Computed values

We ran PBEsol on rescaled r2SCAN geometries on an additional H atom in a-Ru37Ta37N26 (averaged over structural models, ZPE neglected) (remark: not checked against measurements; for H in metallic glasses such barriers are mostly above the measured ones; a learned potential made the glass) and found that its activation energy of permeation (per atom, from H2 gas) is 0.32 eV and its activation energy of diffusion is 0.77 eV.
We ran PBEsol on rescaled r2SCAN geometries on an extra O atom in amorphous Ni55W45 (mean over cells, without zero-point energy) (remark: not checked against measurements; a cell of the glass isn't fully settled; the settled glass's own saddles weren't calculated, which makes the barrier unsure; for H in metallic glasses such barriers are mostly above the measured ones; a learned potential made the glass) and found that its activation energy of permeation (per atom, from triplet O2 gas) is -0.52 eV.
We ran RPBE on rescaled r2SCAN geometries on an additional O atom in a-Mo36Si18N46 (in one cell, at the highest saddle of the easiest endless path, with nearby atoms Si 1.61, Mo 1.89, N 2.22 Å away, without zero-point energy) (remark: not checked against measurements; for H in metallic glasses such barriers are mostly above the measured ones; a learned potential made the glass) and found that its activation energy of permeation (per atom, from triplet O2 gas) is -0.25 eV and its activation energy of diffusion is 2.43 eV.
When an additional F atom in a-W2C (averaged over structural models, ZPE neglected) is calculated with r2SCAN (remark: not checked against measurements; the search's rougher settings may have chosen the wrong site or path; the chain of hops may not join up in DFT; an unconverged hop may be higher; for H in metallic glasses such barriers are mostly above the measured ones; a learned potential made the glass), the activation energy of permeation (per atom, from F2 gas) is 0.72 eV.